Computed values

DFT (LDA) gives alpha-cristobalite silica (remark: doubtful: it includes the strain energy of another functional's geometry) an energy relative to the P1 structure of -44.07 meV/atom.